Simulation summary

When V_{Sn}⁰ (site 4 of 4) in monoclinic Sn₄GeSi₇ in Cm (36-atom cell) is calculated with DFT (r2SCAN) (remark: doubtful: a label or description may not fit the structure that was computed), the average outward breathing displacement of the defect's nearest neighbours is -0.771 Å.
When Co_{Ag} in rhombohedral AgNCO in R3̄ (1 in 6) is calculated with r2SCAN+rVV10, the net spin magnetisation per cell is 2 Bohr magnetons and the maximum site-projected spin moment is 1.845 Bohr magnetons.
When tetragonal Y₃Au₂Zn(110) in P4/mmm (7.5 Å film) is calculated with r2SCAN+SOC (remark: doubtful), the D(E) averaged from about 0.2 eV below to about 0.2 eV above E_F is 0.898 states/eV per atom.
We ran DFT-LDA on a 2D slab of orthorhombic Sn₃ZnO₄ in Amm2 (2 layers) (remark: doubtful) and found that its ionization energy is 4.65 eV.
When As_{Si} (site 2 of 3) in orthorhombic Y₂Ir₃AuSi₄ in C222 (1 in 12) is calculated with DFT (PBEsol), the energy of substitution is 0.77 eV.
When Mg_{Au}⁰ (site 3 of 5) in tetragonal MgMnAu₁₄ in P4/mmm (32-atom cell) is calculated with hybrid DFT (HSE06), the net spin magnetisation per cell is 9.389 Bohr magnetons and the maximum site-projected spin moment is 4.608 Bohr magnetons.
We ran HSEsol on cubic Ta₃Sn in Pm3̄n and found that its computed E_g is 0.00 eV. When it is measured, the band gap is 0 eV (A15, a metal, no gap).
We ran hybrid DFT (HSE06) on monoclinic Li₃AlGa₂O₆(010) in Cm (13.8 Å film) and found that its computed lowest direct bandgap is 3.297 eV.
When the (11-20) surface of Ta4C2SbAs in P-6m2 (6.6 Å film) is calculated with r2SCAN+SOC, the D(E) averaged from about 0.2 eV below to about 0.2 eV above E_F is 0.518 states/eV per atom.
When tetragonal PdCrO₄(100) in I4₁md (9.5 Å film) is calculated with MACE-MPA-0 (machine-learned potential), the E_surf is 0.85 J m-2.
We ran BLYP on Co2Pt2Ni5 in C2/m and found that its magnetic moment per atom is 0.83 μ_B/atom.
We ran DFT (r2SCAN) on monoclinic TiNb₂SiGe₅ in C2 and found that its E_f is -0.38 eV per atom.